First-principles data

- clean NiSi(010) with adsorbed SOCl2, face indexed in Pnma with b the shortest axis, molecularly adsorbed at 0.89 per nm²: rev-vdW-DF2 (remark: may include a relaxation of the slab itself; the thin slab distorts; the surface is metastable, as it has a lower form; at best metastable, as a reacted form is lower in r2SCAN+rVV10) shortest O(adsorbate)-Si(surface) bond length 1.75 Å
- SiH3OC(CH3)(CHC(CH3)(O))/NiSi2(111) (Si-terminated): rev-vdW-DF2 (remark: a lower, chelated state may have been missed) shortest adsorbate-to-substrate O–Si bond distance 1.70 Å, shortest adsorbate-to-substrate C–Si bond distance 1.99 Å, d_max(C-C) within the adsorbate 1.53 Å, max. C-O bond length (adsorbate) 1.45 Å, intra-adsorbate O–Si bond length 1.66 Å, max. Si-H bond length (adsorbate) 1.50 Å
- COOH adsorbed on Si-terminated TaSi2(10-12): rev-vdW-DF2 shortest adsorbate-to-substrate O–Si bond distance 1.75 Å, shortest adsorbate-to-substrate C–Ta bond distance 2.23 Å, max. O-C bond length (adsorbate) 1.33 Å, intra-adsorbate O–H bond length 0.98 Å
- BuOH adsorbed on dried amorphous SiO2, with strained, exposed Si and 1.4 free OH per nm², molecularly adsorbed at 0.69 per nm²: r²SCAN+rVV10 (remark: one small patch, and a learned potential made the glass; the surface is metastable, as it has a lower form) shortest O(adsorbate)-Si(surface) bond length 1.82 Å, largest change in C–O bond distance upon adsorption 0.061 Å, largest change in C–H bond distance upon adsorption -0.012 Å
- OH on the Ru/Si-terminated CsCl-type RuSi(110) surface: rev-vdW-DF2 shortest adsorbate-to-substrate O–Si bond distance 1.68 Å, intra-adsorbate O–H bond length 0.97 Å
- SiH2OC(CH3)(CHC(CH3)(O))/CoSi2(111) (Si-terminated): rev-vdW-DF2 shortest adsorbate-to-substrate O–Si bond distance 1.73 Å, shortest adsorbate-to-substrate C–Co bond distance 2.28 Å, shortest adsorbate-to-substrate C–Si bond distance 1.94 Å, shortest adsorbate-to-substrate Si–Co bond distance 2.20 Å, d_min(Si_ads-Si_surf) 2.54 Å, shortest adsorbate-to-substrate H–Si bond distance 1.65 Å
- atomic O adsorbed on bare β-Si3N4(10-10), coverage 0.76 per nm²: r²SCAN+rVV10 (remark: a bond of the surface opens) shortest O(adsorbate)-Si(surface) bond length 1.71 Å
- SiH3OCH3/NbSi2(10-12) (Si-terminated): rev-vdW-DF2 (remark: some starts fell apart, so it may be short-lived) shortest adsorbate-to-substrate O–Si bond distance 1.90 Å, d_min(Si_ads-Si_surf) 2.57 Å, shortest adsorbate-to-substrate Si–Nb bond distance 2.61 Å, shortest adsorbate-to-substrate H–Nb bond distance 1.90 Å, intra-adsorbate C–H bond length 1.10 Å, intra-adsorbate C–O bond length 1.45 Å
- SiO* on Si-terminated t-MoSi2(112): rev-vdW-DF2 (remark: the surface itself rearranges) shortest adsorbate-to-substrate O–Si bond distance 1.67 Å, d_min(Si_ads-Si_surf) 2.64 Å, shortest adsorbate-to-substrate Si–Mo bond distance 3.11 Å, intra-adsorbate O–Si bond length 1.74 Å
- H2O2 adsorbed on a bare Si0.5Ge0.5(100) slab, p(2×2), dimers buckled, molecularly adsorbed at 0.82 per nm²: r²SCAN+rVV10 (remark: one random arrangement of the alloy; at best metastable, as a reacted form is lower in r2SCAN+rVV10) shortest O(adsorbate)-Si(surface) bond length 1.92 Å, largest change in O–H bond distance upon adsorption 0.027 Å, maximum change in O–O bond length upon adsorption 0.016 Å
- MoO2Cl2 on mono-F-terminated Si(100)-(2×1), both dimer atoms carrying one F each, molecularly adsorbed at 0.85 per nm²: r²SCAN+rVV10 (remark: a bond of the surface opens) shortest O(adsorbate)-Si(surface) bond length 1.68 Å, largest change in Mo–O bond distance upon adsorption 0.283 Å, largest change in Mo–Cl bond distance upon adsorption 0.011 Å
- SiIOC(CH3)(CHC(CH3)(O)) adsorbed on Si-terminated MnP-type RhSi(011) (axes b < a < c): rev-vdW-DF2 shortest adsorbate-to-substrate O–Si bond distance 1.69 Å, shortest adsorbate-to-substrate C–Si bond distance 1.97 Å, shortest adsorbate-to-substrate Si–Rh bond distance 2.29 Å, shortest adsorbate-to-substrate I–Rh bond distance 2.98 Å, d_max(C-C) within the adsorbate 1.52 Å, max. C-O bond length (adsorbate) 1.46 Å